First-principles data

According to PBEsol, Pb₃SeO₄I₂ (space group Amm2, #38) has an elastic Debye temperature of 199.1 K. According to PBEsol, LaAuPd₂ (space group R3m, #160) has an elastic Debye temperature of 174.3 K. At the PBEsol level, AgLi₂AsS₄ (space group I4̄2m, #121) shows an elastic Debye temperature of 249.6 K. According to PBEsol, SrTaP₂O₈ (space group C2/m, #12) has an elastic Debye temperature of 383.6 K.